Calculated properties

- LiPdTe (110) surface (F-43m): r2SCAN meta-GGA work function 4.54 eV
- Ta<sub>5</sub>Mo (110) surface (P4/mmm): r2SCAN meta-GGA work function 4.79 eV
- Mn5Si3-type Y<sub>5</sub>Si<sub>3</sub> (0001) surface: r2SCAN meta-GGA work function 2.38 eV; vs lab value: Y5Si3 (P63/mcm): work function = 3.5 eV
- Ta3Pd (Pm-3n), (211) surface: r2SCAN meta-GGA work function 4.07 eV
- Sc5Te3 (P63/mcm), (10-10) surface: r2SCAN meta-GGA work function 3.47 eV
- Tb2PdAg (Fm-3m), (111) surface: r2SCAN meta-GGA work function 3.03 eV
- SnAs3 (R-3m), (20-25) surface: r2SCAN+rVV10 work function 4.63 eV
- LaAu<sub>3</sub> (11-20) surface (P6<sub>3</sub>/mmc): r2SCAN meta-GGA work function 4.36 eV
- ErMn6Sn6 (P6/mmm), (10-13) surface: RPBE work function 4.34 eV
- La<sub>4</sub>Pt<sub>3</sub>Te (10-12) surface (P6<sub>3</sub>/mmc): r2SCAN+rVV10 work function 3.24 eV
- LuAu<sub>2</sub> (110) surface (I4/mmm): r2SCAN meta-GGA work function 4.05 eV
- YHgCd<sub>2</sub> (001) surface (Cmcm): r2SCAN meta-GGA work function 3.83 eV